Relaxed structures from a DFT study of O on Sb's site at the Ga core of the 30° Shockley partial in GaSb (F-43m)

They can include metastable forms and reference structures, such as a clean host or a free molecule. Learned potentials proposed many of the starting structures, and made any amorphous part.

The defect in the perfect supercell (Ga288OSb287, charge +1), relaxed in r2SCAN:
576
Lattice="22.5373 -21.2484 0 22.5373 21.2484 0 0 0 17.3492" pbc="T T T"
Sb 22.538 -18.593 0
Ga 25.043 -17.704 0
Sb 17.531 -15.055 0
Sb 25.05 -15.048 -0.002
Ga 20.034 -14.167 0
Ga 27.555 -14.162 0
Sb 12.522 -11.51 0.001
Sb 20.036 -11.509 -0.001
Sb 27.553 -11.509 -0.001
Ga 15.026 -10.623 0
Sb 15.025 -7.966 0
Ga 10.015 -7.081 0.001
Sb 10.014 -4.423 0.001
Sb 17.526 -4.422 -0.001
Sb 40.047 -4.436 0.006
Ga 5.006 -3.537 0.001
Ga 12.518 -3.536 0.001
Sb 5.008 -0.879 0.002
Sb 12.518 -0.879 0.002
Sb 20.03 -0.883 0
Sb 35.06 -0.893 0
Sb 42.563 -0.891 0.001
Ga 7.512 0.009 0
Ga 15.02 0.012 0.002
Ga 37.563 -0.011 0
Sb 37.563 2.646 -0.001
Sb 7.515 2.669 0.002
Sb 15.021 2.671 0.005
Sb 22.536 2.658 0.002
Ga 17.528 3.545 0.006
Ga 25.04 3.543 -0.001
Ga 32.556 3.538 -0.001
Ga 40.066 3.536 0
Ga 10.016 3.557 0
Sb 10.02 6.222 0.006
Sb 17.531 6.2 0.013
Sb 25.042 6.198 0.004
Sb 32.556 6.194 0.001
Ga 20.035 7.083 0.01
Ga 27.548 7.08 0.001
Ga 35.06 7.082 0.001
Sb 20.035 9.738 0.013
Sb 27.547 9.737 0.003
Sb 12.54 9.794 0.043
Ga 22.538 10.625 0.007
Ga 30.051 10.624 0.002
Sb 14.982 13.242 0.045
Sb 22.525 13.281 0.006
Sb 30.047 13.281 0.003
Ga 25.034 14.167 0.003
Sb 25.038 16.823 0.003
Ga 20.021 17.703 0
Ga 22.533 21.247 0
Ga 15.058 10.6 0.06
Sb 26.369 -7.967 2.12
Sb 33.86 -8.007 2.144
Ga 28.906 -7.087 2.084
Sb 28.817 -4.44 2.133
Ga 31.343 -3.642 2.083
Sb 31.327 -0.957 2.12
Ga 21.288 -17.705 2.169
Sb 21.292 -15.049 2.167
Sb 28.801 -15.048 2.171
Ga 16.279 -14.168 2.168
Ga 23.797 -14.162 2.167
Sb 16.279 -11.51 2.168
Sb 23.799 -11.505 2.164
Sb 31.314 -11.504 2.166
Ga 11.27 -10.624 2.17
Ga 18.783 -10.622 2.167
Ga 26.304 -10.62 2.163
Sb 11.266 -7.967 2.171
Sb 18.784 -7.965 2.166
Ga 13.771 -7.08 2.169
Ga 21.289 -7.081 2.16
Ga 36.341 -7.097 2.231
Sb 6.257 -4.424 2.171
Sb 13.769 -4.422 2.17
Sb 21.284 -4.425 2.163
Sb 36.31 -4.44 2.166
Ga 8.761 -3.537 2.169
Ga 16.272 -3.534 2.168
Ga 23.786 -3.538 2.157
Ga 38.809 -3.544 2.179
Sb 1.247 -0.886 2.169
Sb 8.762 -0.879 2.17
Sb 16.272 -0.876 2.171
Sb 23.787 -0.883 2.163
Sb 38.815 -0.889 2.171
Ga 3.753 0.001 2.17
Ga 11.265 0.01 2.169
Ga 18.777 0.004 2.169
Ga 26.29 0.002 2.157
Ga 33.807 -0.011 2.164
Ga 41.319 -0.001 2.172
Sb 33.807 2.646 2.165
Sb 3.756 2.658 2.17
Sb 11.266 2.669 2.17
Sb 18.779 2.659 2.175
Sb 26.293 2.656 2.165
Sb 41.321 2.655 2.169
Ga 6.26 3.544 2.172
Ga 21.283 3.543 2.171
Ga 28.799 3.537 2.162
Ga 36.312 3.534 2.167
Ga 13.766 3.564 2.17
Sb 13.768 6.226 2.175
Sb 21.286 6.199 2.177
Sb 28.8 6.193 2.169
Sb 36.312 6.192 2.168
Ga 8.765 7.091 2.179
Ga 16.284 7.071 2.19
Ga 23.79 7.085 2.173
Ga 31.303 7.082 2.169
Sb 16.304 9.722 2.216
Sb 23.789 9.74 2.176
Sb 31.303 9.738 2.171
Ga 11.294 10.599 2.231
Ga 18.796 10.623 2.189
Ga 26.294 10.623 2.172
Sb 18.752 13.277 2.172
Sb 26.287 13.28 2.173
Ga 21.264 14.165 2.17
Ga 28.793 14.167 2.171
Sb 21.274 16.819 2.171
Ga 23.782 17.706 2.17
Sb 22.538 -18.592 4.338
Ga 25.042 -17.707 4.338
Sb 25.043 -15.05 4.338
Sb 17.534 -15.049 4.337
Ga 20.038 -14.163 4.336
Ga 27.546 -14.166 4.338
Sb 12.523 -11.511 4.338
Sb 20.039 -11.506 4.334
Sb 27.551 -11.51 4.334
Ga 15.027 -10.623 4.337
Ga 22.544 -10.621 4.331
Ga 30.055 -10.632 4.33
Sb 15.026 -7.965 4.337
Sb 22.567 -7.966 4.314
Sb 30.06 -7.976 4.304
Ga 10.012 -7.081 4.34
Ga 17.53 -7.076 4.335
Ga 25.082 -7.083 4.291
Ga 32.549 -7.078 4.281
Sb 10.012 -4.423 4.339
Sb 17.524 -4.418 4.338
Sb 25.05 -4.429 4.315
Sb 32.566 -4.433 4.304
Sb 40.067 -4.427 4.345
Ga 5.002 -3.542 4.339
Ga 12.516 -3.536 4.338
Ga 20.029 -3.537 4.331
Ga 27.553 -3.546 4.306
Ga 35.068 -3.543 4.331
Sb 5.004 -0.885 4.339
Sb 12.516 -0.878 4.339
Sb 20.029 -0.882 4.337
Sb 27.552 -0.892 4.316
Sb 35.063 -0.889 4.334
Sb 42.571 -0.885 4.341
Ga 0 0.001 4.34
Ga 7.508 0 4.339
Ga 15.018 0.013 4.338
Ga 22.533 0.004 4.332
Ga 30.066 -0.038 4.292
Ga 37.566 0.002 4.338
Sb 30.06 2.628 4.316
Sb 7.51 2.657 4.34
Sb 15.018 2.671 4.342
Sb 22.535 2.659 4.34
Sb 37.566 2.656 4.337
Ga 10.013 3.543 4.343
Ga 17.528 3.538 4.348
Ga 25.039 3.544 4.334
Ga 32.556 3.536 4.332
Ga 40.07 3.543 4.338
Sb 10.017 6.198 4.344
Sb 25.041 6.199 4.341
Sb 32.557 6.193 4.336
Ga 20.035 7.083 4.348
Ga 27.547 7.081 4.338
Ga 35.061 7.08 4.337
Sb 27.546 9.738 4.342
Ga 22.542 10.625 4.348
Ga 30.05 10.624 4.34
Sb 22.522 13.281 4.342
Sb 30.043 13.281 4.342
Ga 25.03 14.165 4.34
Sb 25.034 16.821 4.34
Ga 20.033 17.709 4.343
Sb 17.532 6.192 4.358
Ga 12.524 7.072 4.362
Sb 12.536 9.722 4.392
Sb 20.04 9.739 4.358
Ga 15.036 10.617 4.37
Sb 15.046 13.271 4.391
Ga 17.541 14.167 4.361
Ga 21.287 -17.706 6.507
Sb 28.797 -15.051 6.507
Sb 21.287 -15.05 6.506
Ga 16.282 -14.163 6.506
Ga 23.791 -14.165 6.505
Sb 16.282 -11.507 6.506
Sb 23.792 -11.509 6.502
Sb 31.303 -11.512 6.505
Ga 11.271 -10.624 6.507
Ga 18.787 -10.621 6.504
Ga 26.294 -10.625 6.498
Sb 11.268 -7.967 6.507
Sb 18.794 -7.964 6.497
Sb 26.294 -7.969 6.482
Sb 33.814 -7.973 6.456
Ga 13.773 -7.078 6.506
Ga 21.303 -7.08 6.486
Ga 28.789 -7.076 6.461
Ga 36.313 -7.078 6.538
Sb 6.253 -4.427 6.51
Sb 13.769 -4.42 6.507
Sb 21.287 -4.425 6.496
Sb 28.796 -4.424 6.481
Sb 36.314 -4.426 6.505
Ga 8.758 -3.54 6.509
Ga 16.271 -3.527 6.508
Ga 23.79 -3.541 6.485
Ga 31.294 -3.534 6.461
Ga 38.818 -3.538 6.511
Sb 1.25 -0.885 6.509
Sb 8.759 -0.884 6.509
Sb 16.267 -0.867 6.514
Sb 23.791 -0.886 6.495
Sb 31.305 -0.884 6.483
Sb 38.816 -0.884 6.507
Ga 3.754 0 6.508
Ga 11.263 0.004 6.51
Ga 18.777 0.002 6.509
Ga 26.295 0 6.486
Ga 33.81 0.001 6.499
Ga 41.321 0.002 6.508
Sb 3.755 2.656 6.508
Sb 11.266 2.66 6.512
Sb 18.778 2.657 6.517
Sb 26.296 2.655 6.497
Sb 33.81 2.655 6.503
Sb 41.32 2.657 6.507
Ga 6.258 3.541 6.508
Ga 13.771 3.542 6.521
Ga 21.282 3.544 6.511
Ga 28.805 3.525 6.487
Ga 36.315 3.543 6.505
Sb 13.775 6.196 6.532
Sb 21.283 6.2 6.519
Sb 28.804 6.185 6.5
Sb 36.315 6.198 6.506
Ga 8.763 7.08 6.511
Ga 16.279 7.079 6.526
Ga 23.788 7.084 6.512
Ga 31.305 7.079 6.506
Sb 16.284 9.735 6.536
Sb 23.789 9.741 6.518
Sb 31.304 9.736 6.508
Ga 11.266 10.622 6.538
Ga 18.786 10.624 6.526
Ga 26.294 10.623 6.513
Sb 18.784 13.278 6.531
Sb 26.276 13.28 6.516
Ga 21.285 14.166 6.521
Ga 28.785 14.165 6.511
Sb 21.282 16.821 6.513
Ga 23.786 17.707 6.511
Sb 30.037 -7.97 8.63
Ga 25.037 -7.077 8.648
Ga 32.523 -7.06 8.588
Sb 32.553 -4.413 8.631
Ga 27.531 -3.53 8.641
Ga 30.045 0.004 8.649
Sb 22.537 -18.592 8.677
Ga 25.041 -17.707 8.677
Sb 25.041 -15.051 8.675
Sb 17.533 -15.05 8.676
Ga 20.038 -14.164 8.676
Ga 27.544 -14.168 8.674
Sb 12.524 -11.509 8.676
Sb 20.038 -11.508 8.675
Sb 27.543 -11.511 8.67
Ga 15.029 -10.622 8.675
Ga 22.544 -10.624 8.673
Ga 30.043 -10.628 8.664
Sb 15.031 -7.965 8.672
Sb 22.538 -7.968 8.665
Ga 10.014 -7.08 8.676
Ga 17.538 -7.078 8.668
Sb 10.013 -4.423 8.677
Sb 17.529 -4.42 8.672
Sb 25.034 -4.424 8.659
Sb 40.064 -4.427 8.681
Ga 5.002 -3.542 8.68
Ga 12.517 -3.534 8.677
Ga 20.035 -3.54 8.668
Ga 35.06 -3.533 8.664
Sb 5.003 -0.885 8.679
Sb 12.516 -0.876 8.681
Sb 20.034 -0.885 8.674
Sb 27.542 -0.878 8.659
Sb 35.061 -0.881 8.671
Sb 42.569 -0.885 8.678
Ga -0.001 0 8.678
Ga 7.508 0.001 8.678
Ga 15.016 0.021 8.689
Ga 22.538 0 8.667
Ga 37.567 0.003 8.675
Sb 7.509 2.658 8.678
Sb 15.013 2.684 8.704
Sb 22.539 2.655 8.675
Sb 30.053 2.657 8.666
Sb 37.565 2.657 8.675
Ga 10.013 3.544 8.68
Ga 17.525 3.545 8.686
Ga 25.043 3.54 8.67
Ga 32.56 3.537 8.674
Ga 40.07 3.543 8.676
Sb 10.016 6.201 8.681
Sb 17.525 6.2 8.696
Sb 25.044 6.196 8.677
Sb 32.559 6.194 8.676
Ga 12.518 7.088 8.697
Ga 20.03 7.086 8.69
Ga 27.551 7.074 8.672
Ga 35.062 7.082 8.676
Sb 12.523 9.744 8.708
Sb 20.031 9.742 8.697
Sb 27.549 9.732 8.677
Ga 15.028 10.623 8.7
Ga 22.535 10.626 8.688
Ga 30.051 10.623 8.677
Sb 15.021 13.277 8.709
Sb 22.51 13.281 8.704
Sb 30.046 13.28 8.677
Ga 17.524 14.166 8.696
Ga 25.022 14.164 8.691
Sb 25.033 16.82 8.682
Ga 20.031 17.709 8.68
Sb 33.825 -7.981 10.748
Ga 21.287 -17.706 10.846
Sb 21.29 -15.05 10.846
Sb 28.796 -15.048 10.846
Ga 16.28 -14.167 10.845
Ga 23.795 -14.165 10.846
Sb 16.28 -11.51 10.844
Sb 23.797 -11.508 10.844
Sb 31.296 -11.506 10.837
Ga 11.271 -10.623 10.844
Ga 18.784 -10.623 10.843
Ga 26.303 -10.626 10.844
Sb 11.27 -7.967 10.844
Sb 18.785 -7.965 10.841
Sb 26.278 -7.97 10.825
Ga 13.775 -7.08 10.842
Ga 21.291 -7.081 10.839
Ga 28.765 -7.058 10.771
Sb 6.258 -4.424 10.847
Sb 13.772 -4.423 10.844
Sb 21.284 -4.426 10.839
Sb 28.777 -4.411 10.816
Sb 36.307 -4.423 10.837
Ga 8.762 -3.535 10.847
Ga 16.276 -3.536 10.842
Ga 23.786 -3.539 10.833
Ga 31.269 -3.519 10.772
Ga 38.813 -3.539 10.846
Sb 1.245 -0.888 10.848
Sb 8.763 -0.876 10.848
Sb 16.275 -0.878 10.847
Sb 23.788 -0.884 10.838
Sb 31.299 -0.87 10.825
Sb 38.813 -0.885 10.846
Ga 3.751 0 10.847
Ga 11.267 0.013 10.85
Ga 18.781 0.002 10.844
Ga 26.291 0.002 10.833
Ga 33.813 -0.009 10.844
Ga 41.318 0 10.846
Sb 33.81 2.649 10.845
Sb 3.754 2.657 10.847
Sb 26.294 2.657 10.84
Sb 41.32 2.655 10.846
Ga 6.258 3.544 10.846
Ga 21.286 3.541 10.845
Ga 28.8 3.535 10.84
Ga 36.313 3.537 10.846
Sb 28.802 6.192 10.844
Sb 36.313 6.194 10.845
Ga 8.761 7.085 10.845
Ga 23.792 7.082 10.847
Ga 31.305 7.081 10.844
Sb 31.305 9.738 10.845
Ga 26.296 10.62 10.847
Sb 26.29 13.278 10.85
Ga 28.795 14.168 10.847
Ga 36.322 -7.07 10.88
Sb 11.266 2.675 10.854
Sb 18.781 2.658 10.851
Ga 13.757 3.593 10.876
Sb 21.288 6.197 10.852
Sb 13.747 6.268 10.902
Ga 16.271 7.088 10.865
Sb 16.276 9.74 10.867
Sb 23.79 9.738 10.852
Ga 11.261 10.61 10.879
Ga 18.776 10.63 10.865
Sb 18.709 13.282 10.9
Ga 21.235 14.164 10.876
Sb 21.269 16.818 10.854
Ga 23.779 17.704 10.851
Ga 32.303 -6.907 12.567
Sb 22.537 -18.595 13.015
Ga 25.043 -17.705 13.016
Sb 17.53 -15.056 13.014
Sb 25.048 -15.048 13.016
Ga 20.034 -14.167 13.013
Ga 27.553 -14.161 13.018
Sb 12.523 -11.51 13.013
Sb 20.035 -11.51 13.012
Sb 27.558 -11.505 13.018
Ga 15.027 -10.623 13.012
Ga 22.54 -10.625 13.011
Ga 30.072 -10.643 13.02
Sb 15.026 -7.966 13.012
Sb 22.546 -7.968 13.009
Sb 29.971 -7.984 12.981
Ga 10.017 -7.081 13.013
Ga 17.531 -7.079 13.01
Ga 25.051 -7.079 13.008
Sb 10.015 -4.424 13.014
Sb 17.527 -4.422 13.011
Sb 25.037 -4.425 13.003
Sb 40.037 -4.44 13.023
Sb 32.542 -4.35 12.982
Ga 35.083 -3.559 13.021
Ga 5.007 -3.536 13.015
Ga 12.519 -3.537 13.013
Ga 20.031 -3.539 13.008
Ga 27.535 -3.534 12.998
Sb 5.009 -0.878 13.015
Sb 12.519 -0.879 13.015
Sb 20.032 -0.884 13.012
Sb 27.543 -0.882 13.004
Sb 35.059 -0.901 13.019
Sb 42.559 -0.894 13.017
Ga 7.513 0.013 13.017
Ga 15.021 0.011 13.015
Ga 22.535 0.002 13.008
Ga 30.05 -0.011 13.009
Ga 37.561 -0.011 13.018
Sb 30.054 2.647 13.01
Sb 37.562 2.646 13.016
Sb 7.516 2.674 13.017
Sb 15.022 2.671 13.021
Sb 22.538 2.657 13.014
Ga 17.529 3.546 13.02
Ga 25.041 3.542 13.01
Ga 32.556 3.538 13.011
Ga 40.066 3.535 13.015
Ga 10.019 3.564 13.023
Sb 10.019 6.233 13.022
Sb 17.53 6.202 13.027
Sb 25.044 6.197 13.015
Sb 32.556 6.195 13.013
Ga 20.035 7.083 13.021
Ga 27.549 7.08 13.013
Ga 35.061 7.082 13.013
Sb 20.032 9.739 13.027
Sb 27.548 9.736 13.016
Ga 15.02 10.629 13.023
Ga 22.537 10.624 13.021
Ga 30.052 10.624 13.014
Sb 22.526 13.28 13.022
Sb 30.049 13.281 13.015
Ga 25.035 14.166 13.017
Sb 25.039 16.823 13.016
Ga 20.016 17.699 13.024
Ga 22.53 21.245 13.018
Ga 12.486 7.198 13.086
Sb 12.476 9.912 13.137
Sb 14.851 13.266 13.137
Ga 17.413 14.161 13.083
Ga 21.272 -17.724 15.182
Sb 21.281 -15.062 15.182
Sb 28.852 -14.982 15.184
Ga 16.279 -14.166 15.182
Ga 23.787 -14.172 15.182
Sb 16.279 -11.51 15.181
Sb 23.791 -11.513 15.179
Sb 31.424 -11.339 15.2
Ga 11.27 -10.624 15.182
Ga 18.783 -10.623 15.18
Ga 26.296 -10.628 15.183
Sb 11.269 -7.967 15.182
Sb 18.785 -7.966 15.179
Sb 26.309 -7.972 15.177
Ga 13.773 -7.08 15.181
Ga 21.29 -7.081 15.177
Ga 28.811 -7.071 15.195
Sb 36.193 -4.598 15.202
Sb 6.258 -4.424 15.183
Sb 13.771 -4.423 15.181
Sb 21.284 -4.425 15.177
Sb 28.791 -4.423 15.165
Ga 31.295 -3.561 15.196
Ga 38.733 -3.644 15.188
Ga 8.763 -3.537 15.182
Ga 16.274 -3.534 15.18
Ga 23.785 -3.538 15.174
Sb 38.77 -0.958 15.184
Sb 1.258 -0.875 15.183
Sb 8.763 -0.879 15.183
Sb 16.273 -0.876 15.183
Sb 23.787 -0.883 15.177
Sb 31.31 -0.902 15.177
Ga 3.766 0.021 15.183
Ga 11.267 0.007 15.183
Ga 18.779 0.003 15.181
Ga 26.29 0.002 15.174
Ga 33.809 -0.005 15.183
Ga 41.283 -0.042 15.184
Sb 41.302 2.626 15.183
Sb 3.778 2.684 15.183
Sb 11.268 2.667 15.186
Sb 18.781 2.658 15.187
Sb 26.294 2.657 15.179
Sb 33.807 2.651 15.18
Ga 21.285 3.543 15.183
Ga 28.8 3.535 15.178
Ga 36.312 3.538 15.182
Ga 6.287 3.592 15.184
Ga 13.768 3.559 15.186
Sb 13.773 6.224 15.194
Sb 21.286 6.199 15.189
Sb 28.801 6.192 15.181
Sb 36.312 6.194 15.182
Ga 16.282 7.094 15.196
Ga 23.791 7.083 15.184
Ga 31.304 7.081 15.181
Ga 8.835 7.196 15.188
Sb 16.27 9.747 15.202
Sb 23.791 9.739 15.188
Sb 31.304 9.738 15.183
Ga 18.777 10.619 15.196
Ga 26.295 10.623 15.184
Sb 18.76 13.275 15.193
Sb 26.288 13.28 15.185
Ga 21.272 14.169 15.186
Ga 28.794 14.167 15.183
Sb 21.281 16.824 15.186
Ga 23.79 17.714 15.184
Ga 33.909 -10.154 15.365
Ga 35.903 -7.335 15.366
O 34.106 -8.178 15.706
Ga 32.91 -7.335 17.081
Sb 30.234 -7.984 17.247
Sb 32.631 -4.597 17.248
Ga 22.54 -10.624 17.347
Ga 30.05 -10.621 17.342
Sb 22.546 -7.968 17.344
Ga 17.53 -7.078 17.347
Ga 25.051 -7.082 17.34
Sb 25.041 -4.427 17.339
Ga 20.03 -3.538 17.346
Ga 27.541 -3.538 17.336
Ga 35.055 -3.543 17.343
Sb 27.546 -0.885 17.339
Ga 22.533 0.003 17.345
Ga 30.053 -0.01 17.341
Sb 30.054 2.646 17.345
Ga 12.512 7.117 17.346
Ga 17.495 14.166 17.341
